Calculated properties

Q: What does DFT-r2SCAN give for a (010) slab of orthorhombic Co2Sc6Ge [No. 71] (spin polarisation off)?
A: The work function is 2.7 eV.

Task: estimate the DFT-HSE06 result for Cr2O(PO4) [C2/c].
Answer: formation energy -2.3 eV/atom

Task: estimate the DFT-r2SCAN result for a (21-30) slab of hexagonal GaNi2 [No. 194] (spin polarisation off).
Answer: surface energy 1.9 J/m2

Task: estimate the DFT-r2SCAN result for a (001) slab of orthorhombic AlMgH5 [No. 20].
Answer: ionization potential 6.4 eV

Q: What does DFT-r2SCAN give for orthorhombic Pd2La3Ge2 [No. 71]?
A: The shear modulus is 13 GPa and the Young's modulus is 36 GPa.

Q: What does the RPA on formation and cohesion (on r²SCAN's orbitals) give for cubic GaFeCo2 [No. 225]?
A: The cohesive energy by the RPA is 4.09 eV per atom.

Task: estimate the r²SCAN+rVV10 result for monoclinic GaBeCuSe3 [No. 8] (remark: the crystal is unstable).
Answer: energy given off on taking up O2 8.62 eV per molecule

Task: estimate the the RPA on the bulk modulus (on r²SCAN's orbitals) result for chalcopyrite AlCuSe2 [No. 122].
Answer: bulk modulus by the RPA 71.5 GPa
Measurements on it find a bulk modulus of 84 GPa (chalcopyrite).